Simulation summary

Calculations on Sc3Au2Zn2 (space group Cmmm) with r2SCAN yield an elastic constant (C11) of 170 GPa, an elastic constant (C12) of 83.7 GPa, an elastic constant (C13) of 87.7 GPa, an elastic constant (C22) of 137 GPa, an elastic constant (C23) of 66.7 GPa and an elastic constant (C33) of 125 GPa.
Calculations on Tl₃Er₂YSe₆ (space group C2/m, no. 12) with r2SCAN+rVV10 yield a mean Bader charge (Tl) of 0.58 e, a mean Bader charge (Er) of 1.89 e, a mean Bader charge (Y) of 1.95 e and a mean Bader charge (Se) of -1.24 e.